DFT results

Calculations on substitutional Lu on the Nb site (LuNb) in monoclinic InNbO4 in P2/c (1/4 substitution) with DFT-HSE06 yield an a-axis lattice constant of 4.819 Å, a unit cell dimension b of 5.892 Å, a cell length c of 5.290 Å, an average bond length at the dopant site (6 nearest neighbors) of 2.179 Å and a change in average atomic volume of 4.204 %.
With r²SCAN+D3(BJ), we obtain for substitutional Te on the I site (TeI) in monoclinic SbSI in C2/m (1/12 substitution) an a-axis lattice constant of 12.62 Å, a unit cell dimension b of 4.077 Å, a cell length c of 8.899 Å, an average bond length at the dopant site (2 nearest neighbors) of 2.932 Å and a change in average atomic volume of -0.088 %.
Calculations on trigonal Al6N5P in P31m with DFT-HSE06 yield an a-axis lattice constant of 5.593 Å and a cell length c of 5.160 Å.
With r²SCAN+D3(BJ), we obtain for substitutional Bi on the Se site (BiSe) (site 2 of 5) in monoclinic ZrPt4S5Se5 in Cm (20% Bi substitution) an a-axis lattice constant of 31.39 Å, a unit cell dimension b of 3.683 Å, a cell length c of 5.396 Å, an average bond length at the dopant site (3 nearest neighbors) of 2.745 Å and a change in average atomic volume of -1.432 %.